{"formula": "Cu2LiY3", "sg": "P4/mmm, #123", "xc": "GGA-PBEsol", "lowest zone-centre optic mode frequency (negative when imaginary) [cm^-1]": 65.67, "300 K lattice-scattering resistivity in the basal plane [uOhm cm]": 28.23, "ρc (phonon-limited, 300 K) [uOhm cm]": 46.26, "dimensionless electron–phonon coupling λel-ph": 0.427, "average distance an electron travels between collisions at 300 K [nm]": 4.603}
{"formula": "SnLi2Se3", "sg": "Imm2, #44", "xc": "B3LYP", "lowest zone-centre optic mode frequency (negative when imaginary) [cm^-1]": 59.54}